Computed values

Crystal & Space group & Case & Theory & Formation energy [eV/atom] \\
\hline
Pd$_{5}$Si$_{2}$ & #15 & - & r²SCAN & -0.6 \\
cesium pentafluorotellurate(IV) (CsTeF$_{5}$) & #62 & - & r²SCAN & -2.6 \\
Ba$_{2}$CrO$_{5}$ & #12 & - & r²SCAN & -2.6 \\
Mo$_{3}$S$_{4}$ & #148 & - & r²SCAN & -0.8 \\
GeSiS4 & P21/c & - & r²SCAN & -0.6 \\
ordered Sn$_{0.75}$Ge$_{0.25}$O$_{2}$ & #71 & - & HSE & -1.7 \\
Cu5Si2 & Cmcm & - & r²SCAN & 0.0 \\
Ru4AlGe3 & R3 & - & r²SCAN & -0.4 \\
α-Co2P2O7 & P21/c & - & r²SCAN+U & -2.1 \\
NaTaN$_{2}$ & #122 & - & r²SCAN & -1.1 \\
BeCdSn2P4 & I-4 & - & r²SCAN+rVV10 & -0.2 \\
Nd3Ru2Ga3 & Cmcm & - & r²SCAN & -0.6 \\
Rb$_{4}$HfSe$_{4}$ & #137 & - & r²SCAN+rVV10 & -1.5 \\
TlNd4Te3 & I4/mmm & - & r²SCAN+rVV10 & -1.5 \\
Mn15Ni16Zn & Fm-3m & - & r²SCAN & -0.3 \\
CuAlTe2 & I-42d & - & HSEsol & -0.5 \\
HfCoP & #62 & - & r²SCAN & -1.1 \\
double perovskite Nd2NiRuO6 & - & - & r²SCAN & -2.5 \\
Ga$_{2}$AlAsTe$_{2}$Se & #8 & - & r²SCAN+rVV10 & -0.5 \\
Sr$_{7}$HfN$_{6}$ & #60 & - & r²SCAN & -1.0 \\
YMn2C2 & P-3m1, no. 164 & - & r²SCAN & -0.2 \\
Mg$_{2}$IrGe$_{2}$ & #12 & - & r²SCAN & -0.4 \\
TaWB & #63 & - & r²SCAN & -0.4 \\
Zn$_{8}$In$_{7}$BP$_{8}$S$_{8}$ & #160 & treated as non-magnetic & B3LYP & -0.6 \\
La$_{6}$CoIn$_{2}$ & #38 & - & r²SCAN & -0.3 \\
Ga3AsSe3 & Cm & - & r²SCAN+rVV10 & -0.6 \\
Mg$_{3}$NiGa$_{3}$ & #12 & - & r²SCAN & -0.2 \\
ZrCr$_{2}$Al$_{20}$ & #227 & - & r²SCAN & -0.1 \\
Mg$_{2}$MnF$_{6}$ & #162 & - & r²SCAN+U & -3.5 \\
Ag$_{16}$Cu$_{8}$RhP$_{7}$Se$_{32}$ & #1 & - & r²SCAN & -0.2 \\
Ag$_{2}$GeTeSe$_{2}$ & #44 & - & r²SCAN+rVV10 & -0.2 \\
Li$_{24}$RuNb$_{7}$O$_{28}$ & #1 & - & HSEsol & -2.3 \\